Simulation summary

Task: estimate the ωB97M-V//PBE0-D3(BJ) result for the gas-phase reaction Ga(NMe2)3 + NH3 → Ga(NH2)(NMe2)2 + HNMe2 (remark: not checked against measurements).
Answer: molar enthalpy of reaction, Δ_rH_m, at 298 K -0.9 kJ/mol, ΔG_rxn at 298 K and 1 bar -12 kJ/mol, ΔG_rxn at 500 K and 1 bar -21 kJ/mol and ΔG_rxn at 700 K and 1 bar -30 kJ/mol

Task: estimate the PBE0-D3(BJ) result for the gas-phase reaction Si2H6 + HF → SiH3F + SiH4 (remark: not checked against measurements).
Answer: molar enthalpy of reaction, Δ_rH_m, at 298 K -104.7 kJ/mol and ΔS of reaction at T = 298 K and p = 1 bar -4 J/(mol K)

Task: estimate the CCSD(T)//PBE0-D3(BJ) result for the gas-phase reaction RhCl(cod) + H2 → RhH(cod) + HCl (cod: 1,5-cyclooctadiene) (remark: not checked against measurements).
Answer: molar enthalpy of reaction, Δ_rH_m, at 298 K 128.3 kJ/mol

Q: What does ωB97M(2)//PBE0-D3(BJ) give for the gas-phase reaction AlH2(Me-amd) → AlH(Me-amd) + H (Me-amd: N,N'-dimethylacetamidinate) (remark: not checked against measurements)?
A: The 298 K enthalpy of reaction is 368.0 kJ/mol.

Q: What does ωB97M(2)//PBE0-D3(BJ) give for the gas-phase reaction SiI3OCH(CH2N(CH3)2)(CH3) → SiI3OCH(CH2NCH3)(CH3) + CH3 (remark: not checked against measurements; a species has a lower, rearranged form)?
A: The 298 K enthalpy of reaction is 314.6 kJ/mol.

Q: What does CCSD(T)//PBE0-D3(BJ) give for the gas-phase reaction Ru(EtCp)(dmpd) + H2O → Ru(EtCp)(OH) + Hdmpd (dmpd: 2,4-dimethylpentadienyl) (remark: not checked against measurements)?
A: The molar enthalpy of reaction, Δ_rH_m, at 298 K is 203.8 kJ/mol.

Q: What does RPBE//PBE0-D3(BJ) give for the gas-phase reaction cyclo[C(CH3)CH2CH2CHCHCH] → cyclo[C(CH3)CH2CHCHCHCH] + H?
A: The 298 K enthalpy of reaction is 279.3 kJ/mol.

Task: estimate the RPBE//PBE0-D3(BJ) result for the gas-phase reaction Ru(chd)(CO)3 → Ru(CO)3 + chd (chd: 1,3-cyclohexadiene) (remark: not checked against measurements).
Answer: 298 K enthalpy of reaction 190.9 kJ/mol

Task: estimate the CCSD(T)//ωB97X-D3(BJ) result for the gas-phase silylation reaction Al(CH₃)₃ + SiH₂Cl₂ → Al(SiHCl₂)(CH₃)₂ + CH₄ (remark: not checked against measurements).
Answer: H(products) − H(reactants) at 298 K -6.0 kJ/mol

Q: What does CCSD(T)//ωB97X-D3(BJ) give for the bimolecular gas-phase exchange TaCl₅ + Al(C₂H₅)₃ → Ta(C₂H₅)Cl₄ + Al(C₂H₅)₂Cl (remark: not checked against measurements)?
A: The H(products) − H(reactants) at 298 K is -60.9 kJ/mol.

Q: What does r2SCAN-D4//ωB97X-D3(BJ) give for the bimolecular gas-phase exchange Ga(CH₃)₃ + Zn(C₂H₅)₂ → Ga(C₂H₅)(CH₃)₂ + Zn(C₂H₅)(CH₃) (remark: not checked against measurements)?
A: The H(products) − H(reactants) at 298 K is -5.8 kJ/mol.

Q: What does PBE0-D3(BJ) give for the gas-phase reaction Ir(EtCp)(cod) → IrH(cod) + cyclo[C(CHCH3)CHCHCHCH] (cod: 1,5-cyclooctadiene) (remark: not checked against measurements)?
A: The 298 K enthalpy of reaction is 351.5 kJ/mol and the molar reaction entropy at 298 K, 1 bar is 209 J/(mol K).